r²SCAN predicts that the (411) surface of Pd8Te in I4/mmm has a surface energy of 1.36 J/m².

r²SCAN gives the (20-1) surface plane of Ag₄O₅Te in C2/c, No. 15 (remark: may be polar) a surface energy of 0.60 J/m².

r2SCAN+rVV10 predicts that the (100) surface plane of Hf₄LiN₅ in I4/m, No. 87 has a surface energy of 2.29 J/m².

r²SCAN predicts that the (411) surface of Nb4WSi3 in I4/mcm has a surface energy of 2.51 J/m².

r²SCAN gives the (310) surface plane of Hf₄IrRh₅ in C2/m, No. 12 a surface energy of 2.32 J/m².

r²SCAN gives the (010) surface plane of In₂O₆W in P2₁2₁2₁, No. 19 a surface energy of 1.17 J/m².

r2SCAN+rVV10 gives the (31-1) surface of La4YTe7 in C2/m (remark: perhaps lowered by a distortion) a surface energy of 0.54 J/m².

r²SCAN gives the (102) surface plane of MgS₂Zn in I-42d, No. 122 a surface energy of 0.60 J/m².

r²SCAN predicts that the (103) surface plane of Dy₅Zn₃ in I4/mcm, No. 140 has a surface energy of 1.21 J/m².

r²SCAN gives the (112) surface plane of CoHfSi in Pnma, No. 62 a surface energy of 2.33 J/m².

r²SCAN predicts that the (10-10) surface plane of Fe₃Ge₂In in P6/mmm, No. 191 has a surface energy of 1.39 J/m².

GGA-PBEsol gives the (11-20) surface of Nb3Te4 in P63/m a surface energy of 0.73 J/m².

r²SCAN gives the (10-11) surface plane of N₂SnTi₃ in P6₃/mmc, No. 194 a surface energy of 1.39 J/m².

r²SCAN gives the (001) surface of ZrPd2Cu in Pmmn a surface energy of 1.50 J/m².

r²SCAN gives the (101) surface plane of Al₄CaO₈Sr in Imm2, No. 44 a surface energy of 1.59 J/m².

r²SCAN gives the (01-15) surface of Ga2Ti5N3 in R-3m a surface energy of 1.89 J/m².

r²SCAN predicts that the (110) surface plane of AlKTe₂ in I4/mcm, No. 140 has a surface energy of 0.18 J/m².

r2SCAN+rVV10 gives the (010) surface plane of CdCsTe₃Tm in Cmcm, No. 63 a surface energy of 0.29 J/m².

r2SCAN+rVV10 gives the (112) surface of Zr3SiO8 in I-42m a surface energy of 1.77 J/m².

r²SCAN gives the (210) surface plane of GaGePd₄ in Pnma, No. 62 a surface energy of 1.33 J/m².

r2SCAN+rVV10 predicts that the (100) surface plane of GeLiTe₂ in P-1, No. 2 has a surface energy of 0.25 J/m².

r²SCAN gives the (101) surface plane of Ga₂Se₂Te in I4₁md, No. 109 (remark: may be polar) a surface energy of 0.47 J/m².

r²SCAN gives the (311) surface plane of Os₄Sc₁₁ in Fm-3m, No. 225 a surface energy of 1.62 J/m².

r2SCAN+rVV10 predicts that the (11-20) surface plane of Mg₂SSe in R3m, No. 160 has a surface energy of 0.67 J/m².

r²SCAN predicts that the (023) surface plane of AlHfMo in Cmcm, No. 63 has a surface energy of 2.32 J/m².

r²SCAN gives the (111) surface plane of Ca₄CuMg in F-43m, No. 216 (another cut) a surface energy of 0.63 J/m².

r²SCAN predicts that the (10-10) surface of Au4Ga3Sb3 in P3m1 has a surface energy of 0.53 J/m².

r²SCAN gives the (211) surface plane of full-Heusler Pd₂ScSn a surface energy of 1.36 J/m².

r2SCAN+rVV10 predicts that the (100) surface plane of Ga₂O₆Sr₃ in I4/mmm, No. 139 has a surface energy of 1.15 J/m².

GGA-PBEsol predicts that the (010) surface plane of molybdenum borocarbide in Cmcm, No. 63 has a surface energy of 2.23 J/m².

LDA predicts that the (110) surface plane of L12 scandium trialuminide in Pm-3m, No. 221 has a surface energy of 1.71 J/m².

r²SCAN gives the (13-4) surface plane of CdHg₇S₁₆Zn₈ in P1, No. 1 a surface energy of 0.32 J/m².